{"compound": "S at the coincidence interface of Mo(110) with Si-terminated 3C-SiC(111)", "system": "one solute atom per 0.84 nm², matched at 6:5 surface cells, rotated by 19.5°, SiC strained by 2.3% and 0.2%", "method": "DFT (PBEsol)", "remark": "not checked against measurements; an idealized interface, with no sites tried inside the SiC", "solute segregation energy to the lowest-energy site from a substitutional site in bulk Mo (negative if bound) [eV]": -1.62}
{"compound": "(100) facet of HfF4", "system": "ligand transfer F* + HCl → Cl* + HF, which hands Cl to a top Hf atom (originally bonded to 6 F), simulation cell with a 1.52 nm² cross-section parallel to the surface", "method": "HSE06-D3(BJ)//r2SCAN+rVV10", "remark": "not checked against measurements", "E_ads before reaction (negative = bound) [eV]": -0.60, "ΔE (separated reactants → separated products) [eV]": 0.15, "ΔE from separated reactants to adsorbed products, prior to desorption [eV]": -0.24, "product desorption energy [eV]": 0.38}
{"compound": "Si-site S at the coincidence heterointerface of NiSi2(111) and cubic (3C) SiC(111) with both surfaces terminated by Si", "system": "one solute atom per 1.13 nm², with SiC strained 2.9% and 2.9% to fit a 9:13 surface-cell match at 13.9° rotation", "method": "RPBE", "remark": "the same calculation in r2SCAN missed its lab check; an idealized interface, with no sites tried inside the SiC; the conductor would break within itself first", "ΔW_sep per solute atom (Rice-Wang), solute on the NiSi2 fracture surface, negative for embrittlement [eV]": -0.34}
{"compound": "NH2N on the (110) surface of molybdenum", "method": "optB88-vdW//rev-vdW-DF2", "remark": "the same calculation in rev-vdW-DF2 missed its lab check", "formation energy w.r.t. NH3(g) + H2(g) [eV]": -0.35}
{"compound": "p(2×2)-reconstructed clean Si(100) with buckled dimers", "system": "recoil ejection of Si from the surface, kick along the outward normal to the Si atom, which has 4 Si-Si bonds to the surface and lies 1.46 Å below the highest atom, 1.18 nm² cell at 0 K, one trajectory after a recoil of 10.49 eV", "method": "r2SCAN molecular dynamics", "perpendicular kinetic energy E⊥ of Si at 6.46 fs [eV]": 9.32, "perpendicular kinetic energy E⊥ of Si at 13.54 fs [eV]": 7.24, "perpendicular kinetic energy E⊥ of Si at 20.03 fs [eV]": 6.03, "perpendicular kinetic energy E⊥ of Si at 28.39 fs [eV]": 5.06, "perpendicular kinetic energy E⊥ of Si at 37.37 fs [eV]": 4.32, "perpendicular kinetic energy E⊥ of Si at 47.3 fs [eV]": 3.36}
{"compound": "hexagonal La2O3", "system": "lanthanum-site vacancy (VLa), total magnetic moment 1 μB for q = 0 and 0 μB for q = -1, metastable configuration at q = -1", "method": "hybrid DFT (HSE06)", "remark": "the same atoms are lower as another defect; from an extrapolated curve; such values missed their lab check", "reorganization energy in charge state 0, from the optimized geometry of charge state -1 [eV]": 1.32, "Huang–Rhys factor for lattice relaxation after the charge-state change -1 → 0, evaluated in charge state 0": 45}
{"compound": "the aqueous cleavage of the Si-Si bond of SiHF2-SiH3 (a cluster model of silicon) by F⁻", "system": "3 further explicit waters, etchant at 1 mol/L, associative path", "method": "ωB97M-V/SMD//B3LYP-D4", "remark": "this method missed its lab check", "electronic energy of the third intermediate relative to the separated reactants (with the bond broken and a new group on the center) [kJ/mol]": -33.4, "electronic energy of the fourth transition state relative to the separated reactants (2 H transfers) [kJ/mol]": -30.4, "ΔE_elec of the product complex vs. separated reactants [kJ mol⁻¹]": -197.6}
{"compound": "amorphous InGaZnO_x (In/Ga/Zn molar ratio 1/3/6)", "system": "O atom (neighbours Zn at 1.85 Å (which has 3 O), Zn at 1.90 Å (4 O), Zn at 1.94 Å (4 O); 2.64 Å from the defect) at an O vacancy holding one H (charge +1; as H on metal; the missing O was bonded to 1 In, 1 Ga and 1 Zn; nearest metals Ga at 2.0 Å, Zn at 2.3 Å, In at 2.7 Å, Zn at 3.3 Å and Zn at 3.5 Å)", "method": "DFT (r2SCAN)", "remark": "such values missed their lab check; a learned potential made the glass; includes a lasting rearrangement of the glass", "¹⁷O C_Q [MHz]": 3.96, "EFG asymmetry parameter η": 0.80}
{"compound": "a-SiO2 with 4.1 surface OH sites per nm²", "system": "band of the symmetric C-H stretch of CH3 bonded to Si (one mode per cell) at the reacting site after the step O-H* + SiMe2(NMe2)2 → O-SiMe(NMe2)2* + CH4, cell covering 1.5 square nanometres", "method": "r2SCAN+rVV10", "remark": "one small patch, and a learned potential made the glass; the product may have lower forms", "mean internuclear distance r of the bonds taking part in the stretch [angstrom]": 1.093, "Cartesian interatomic force constant along the bond [eV/Å²]": 30.2}
{"compound": "reaction Ni(acac)2* → Ni(acac)* + acac* on Al/Ni-terminated NiAl(110)", "system": "acac: acetylacetonate", "method": "optB88-vdW//rev-vdW-DF2", "remark": "the same calculation in rev-vdW-DF2 missed its lab check; no saddle was found on the path", "Ea along the proposed path (from the adsorbed reactant) [eV]": 0.24, "E_max(proposed path) − E(gas-phase reactant) [eV]": -1.79}
{"compound": "reaction TiBr4(g) + 7/3 Al(CH3)2Cl(g) + 7/2 H2(g) → TiAl(s) + 4/3 AlBr3(g) + 14/3 CH4(g) + 7/3 HCl(g)", "method": "optB88-vdW//rev-vdW-DF2", "remark": "this method missed its lab check, putting depositions too far uphill", "ΔEel for the reaction [eV]": 0.15, "reaction Gibbs energy at 200 °C with all gaseous species at partial pressures of 1 bar [eV]": 0.10, "reaction Gibbs energy at 300 °C with all gaseous species at partial pressures of 1 bar [eV]": 0.02, "reaction Gibbs energy at 400 °C with all gaseous species at partial pressures of 1 bar [eV]": -0.05}
{"compound": "BuSH adsorbed on diamond(100)-(2×1), with one H on each dimer atom", "system": "molecular adsorbate, areal density 0.99 nm⁻²", "method": "r2SCAN+rVV10", "total Bader charge summed over the adsorbate atoms, net of nuclear charge [e]": -0.01, "E_vac(after adsorption) − E_vac(before adsorption) [eV]": 0.18}